Computed values

4H-carborundum (space group P6_3mc), Co-for-Si substitution, Wyckoff position 2b, coordinated by 4 C at an average distance of 1.89 Å, chemical potentials referenced to the elemental phases (Δμ_i = 0)
functional: rev-vdW-DF2 with HSE06 band edges
remark: not checked against measurements
formation energy with the Fermi level at midgap: 3.97 eV
defect charge state q (E_F at midgap): 0.00 e

CF3 adsorbed on hydroxylated α-cristobalite SiO2(101) with 4.9 single Si–OH groups per nm², adsorbed without dissociation, 0.61/nm²
functional: r2SCAN+rVV10
remark: at best metastable, as a reacted form is lower in r2SCAN+rVV10
Bader charge on the adsorbate (net, positive for electron loss): -0.01 e
adsorption-induced vacuum level shift: -0.01 eV
unsigned net spin moment of the adsorbate by Hirshfeld population analysis: 0.96 μB

gaseous Co(O2CH)2, name: bis(formato)cobalt
functional: ωB97M-V without VV10//ωB97X-D3(BJ)
remark: not checked against measurements
average static electronic dipole polarizability: 8.42 Å^3

bcc-Mo(110)/TaN/bcc-Mo(110) with a roughly 10 Å melt-quenched TaN layer, lowest-energy structure of 3 small-cell samples, stack written from bottom to top, close-packed directions parallel
functional: r2SCAN meta-GGA
remark: a learned potential made the glass
average Bader charge of N atoms in the interlayer: -1.67 e
average Bader charge of Ta atoms in the interlayer: 1.57 e

N-vacancy defect near the interface between Si3N4 and Si(001), 0.1 Å into the Si from interface 1, total charge +2, reaction: H in the N vacancy → the vacancy + H on a nearby anion
functional: HSE06 hybrid DFT
remark: one path at one site in one model; not checked against measurements
activation energy of the forward reaction: 2.40 eV

In2O3 (amorphous), In atom (bonded to 6 O at 2.10 to 2.59 Å), melt-quench model no. 3, without defects
functional: HSE06 on r2SCAN geometries
remark: such values missed their lab check, which had only other elements; a learned potential made the glass
¹¹⁵In C_Q: -273 MHz

hafnium(IV) silicate (space group I4_1/amd), vacancy on the O sublattice, lowest-energy structure taken separately for each charge
functional: HSE06 hybrid DFT
remark: not checked against measurements
relaxation volume for q = +2, E_F at the VBM: 2.3 Å^3
relaxation volume in charge state +2 with the Fermi level at the conduction band minimum: 10.2 Å^3
change in formation energy per unit tensile biaxial strain in the (001) plane for charge state +2 with the Fermi level at the valence band maximum: -47 meV/%
dE_f/dε for uniaxial stress ∥ [100] (ε > 0 in tension, q = +2, E_F = E_VBM, min. over orientations): -111 meV/%
maximum strain derivative of the defect formation energy over orientations, uniaxial tension along [100], charge state +2, Fermi level at the VBM: 66 meV/%

wurtzite AlN with Lu on 33.3% of the cation sites, (0001) film at +1% biaxial strain, one quasi-random Al32Lu16N48 cell, lowest unconstrained path found for polarization reversal in 48 formula units
functional: r2SCAN meta-GGA
remark: not checked against measurements
polarisation switching barrier: 43.2 meV per formula unit

reaction SiIN(CH3)2* → SiN(CH3)2* + I* on Si-terminated ZrSi2(021) (axes c < a < b)
functional: rev-vdW-DF2
r(Si···I) of the scissile bond in the transition structure: 3.00 Å
TS imaginary mode frequency with a frozen slab (absolute value): 34 cm⁻¹
net Bader charge of the adsorbate at the transition state: -0.40 e
change in forward activation energy on including zero-point energy: -0.01 eV

gaseous NI3⁺, doublet, cation of: nitrogen triiodide
functional: ωB97X-D3(BJ)
r(N-I) (center to ligand): 1.993 Å
I-N-I bond angle: 120 °

adsorbed I atom on the Si-terminated HfSi(210) surface (b < c < a)
functional: r2SCAN+rVV10//rev-vdW-DF2
remark: the same calculation in rev-vdW-DF2 missed its lab check on binding energies
ΔG of adsorption at 200 °C and a pressure of 10 Pa, harmonic adsorbate model: -2.00 eV
ΔG of adsorption at 300 °C and a pressure of 10 Pa, harmonic adsorbate model: -1.80 eV
ΔG of adsorption at 400 °C and a pressure of 10 Pa, harmonic adsorbate model: -1.59 eV

amorphous HfO2 surface with an OH density of 6.7 nm⁻², reaction [C5H7O2]* + HfCp2Me2 → Me* + [C5H7O2]Hf(C5H5)2Me* (HfCp2Me2 = bis(cyclopentadienyl)dimethylhafnium) at a full inhibitor layer of acetylacetone (enol) (bound by Hacac + OH* → C5H7O2* + H2O; 3.3 per nm²), cell footprint 1.19 nm², gas pressure set to 10 Pa
functional: transition-state theory on rev-vdW-DF2//r2SCAN+rVV10
remark: not checked against measurements; a higher saddle may lie on the way; an unconfirmed saddle; one patch of a glass that a learned potential made; with estimated vibrations
activation energy for reaction out of the adsorbed state from the Arrhenius equation at 250 °C: 1.81 eV
log k (base 10, k in s⁻¹) for the surface reaction from the adsorbed state at 250 °C: -6.2
log10 of the forward turnover frequency in s⁻¹ at 250 °C, neglecting the reverse reaction: -15.5

a regular Si-O bond near the interface of nitrided SiO2 on 4H-SiC(11-20), 0.7 Å into the amorphous SiO2 from interface 1, total charge 0, reaction: Si-O + HF → Si-F + H-O
functional: r2SCAN meta-GGA
remark: one path at one site in one model; an end point may not be fully relaxed; not checked against measurements
activation energy of the forward reaction: 1.11 eV
E_a,rev: 0.17 eV
energy of reaction (final minus initial state): 0.94 eV

ZB indium monophosphide, Ca-for-In substitution, defects of charge -1 at 1 × 10²⁰ cm⁻³, no scattering by free electrons or holes
functional: HSE06 (partly with r2SCAN force constants) + T-matrix and Boltzmann transport
remark: the same calculation in r2SCAN missed its lab check on dopants that give free carriers; the defect's scattering is probably a little low
κ_lat(200 K): 33.7 W/m-K
κ_lat(400 K): 19.7 W/m-K
κ_lat(600 K): 14.0 W/m-K

gaseous CS, name: carbon monosulfide
functional: ωB97M-V//ωB97X-D3(BJ)
energy change on structural relaxation of the cation after vertical ionization: -0.06 eV

transition state of the gas-phase reaction HN(CH3)2 + Si(OH)(OSiH3)3 → H2O + Si(OSiH3)3(N(CH3)2), singlet path, step 2 of 2; second reactant: a molecular model of a lone silanol; surface modeled: silica
functional: ωB97X-D3(BJ)
r(Si–N) for the bond made in the reaction: 1.81 Å
bond order (Mayer) of the Si–N bond formed on going from reactants to products: 0.89

gas-phase reaction TeH(NCO) → Te + HNCO
functional: transition-state theory on r2SCAN-D4//PBE0-D3(BJ)
remark: not checked against measurements; the products need a change of spin
log10 of the high-pressure-limit unimolecular rate constant k∞ in s⁻¹ at 200 °C: -4.3
log10 of the high-pressure-limit unimolecular rate constant k∞ in s⁻¹ at 300 °C: -1.2
log10 of the high-pressure-limit unimolecular rate constant k∞ in s⁻¹ at 400 °C: 1.0

clean C54 TiSi2(001) surface, C atom (bonded to 3 H and C) of intact adsorbed Pt(MeCp)Me3, at a coverage of 0.64/nm²
functional: RPBE ΔSCF on r2SCAN+rVV10 geometries
remark: its lab check passed, but had no case like this; the thin slab distorts; the surface is metastable, as it has a lower form; partly dissociated, with a bond stretched by over 18%; at best metastable, as a reacted form is lower
carbon 1s electron binding energy below the Fermi level after calibration against a single experimental peak: 285.14 eV

zinc-blende GeSi, Be-for-Si substitution, ordered structure, -2 charge state, electron-phonon scattering neglected
functional: r2SCAN + T-matrix and Boltzmann transport
remark: this method missed its lab check on dopants that give free carriers; the change in the bonds probably reaches beyond the atoms calculated; the real, disordered material conducts heat much less well
κ_ph (T = 300 K, n_def = 1 × 10¹⁷ cm⁻³): 128 W/m-K
lattice thermal conductivity at room temperature for a defect concentration of 1 × 10¹⁸ cm⁻³: 127 W/m-K
κ_lat(300 K) at a defect concentration of 1×10¹⁹ cm⁻³: 123 W/m-K
lattice heat conductivity for 1 × 10²⁰ defects per cubic centimetre at room temperature: 97.3 W/m-K
phonon thermal conductivity at room temperature and a defect density of 1 × 10²¹ cm⁻³: 42.9 W/m-K

clean (111) surface of platinum, reaction Mo(MeCp)(CO)2(NO) → Mo(MeCp)(CO)2* + NO* (Mo(MeCp)(CO)2(NO) = dicarbonyl(methylcyclopentadienyl)(nitrosyl)molybdenum), in-plane cell area 1.07 nm²
functional: r2SCAN+rVV10
remark: this method missed its lab check on barriers; its electronic state is in doubt
activation barrier relative to the adsorbed state: 0.07 eV
transition-state energy relative to the separated reactants: -3.22 eV

aqueous cleavage of the Ti-N bond of Ti(OH)3-NHTi(OH)3 (a cluster model of the oxidised surface of a nitride of Ti) by NH2OH (by its O), microsolvated by 3 extra waters, 1 mol/L etchant, metal binds the entering ligand first
functional: PBE0-D3(BJ)/SMD//B3LYP-D4
remark: this method missed its lab check; in ωB97M-V/SMD it lies below a neighboring minimum, so is no barrier from that side; includes the metal's uptake of water; the metal may hold too few waters; forms with a further bridge, which can be much lower, were left out
activation free energy from the separated reactants to the first transition state (Ti–O bond formation) at 25 °C: -7.0 kJ mol⁻¹
Gibbs free energy of the second transition state (H transfer) relative to the separated reactants at 25 °C: -14.1 kJ mol⁻¹

aqueous cleavage of the Si-O bond of Si(CH=CH2)(OH)2-OSiH3 (a cluster model of a low-k film or a silane's monolayer) by H3PO4, 3 additional explicit waters, etchant concentration 1 mol/L, associative mechanism, alternative to the lowest-energy path located
functional: ωB97M-V/C-PCM//B3LYP-D4
remark: this method missed its lab check
overall free-energy barrier ΔG‡ (25 °C, largest climb from the reactants or any earlier minimum): 93.1 kJ mol⁻¹

clean anatase TiO2(101), O atom (in Cl3MoO; bonded to Mo, and to Ti of the surface) of reacted MoOCl4 (split into Cl3MoO (on O and Ti) and Cl (on Ti)), at a coverage of 0.86/nm²
functional: PBEsol ΔSCF on r2SCAN+rVV10 geometries
remark: its lab check passed, but had no case like this; other products may be lower
O 1s core-level binding energy (CLBE, from the surface's pre-adsorption vacuum level, aligned to one measured peak): 537.15 eV
E_B(O 1s) − E_B(substrate O 1s): 1.49 eV

bare MgO (100) substrate, N atom (bonded to 3 Si, and to Mg of the surface) of intact adsorbed trisilylamine, at a coverage of 0.71/nm²
functional: HSE06 ΔSCF on r2SCAN+rVV10 geometries
remark: its lab check passed, but had no case like this; at best metastable, as a reacted form is lower
N 1s core-level binding energy (CLBE, from the surface's pre-adsorption vacuum level, aligned to one measured peak): 402.32 eV